{"compound": "As on Ga's site with added H near the interface of Al2O3 on As-terminated In0.5Ga0.5As(001)", "system": "in the In0.5Ga0.5As, 8.3 Å away from interface 1 with Al2O3, top (001) face, arsenic termination", "method": "HISS", "remark": "one site in one model; shallow levels aren't counted; the passivant doesn't stay bonded at the defect", "charge state stable throughout the band gap of In0.5Ga0.5As [e]": 1}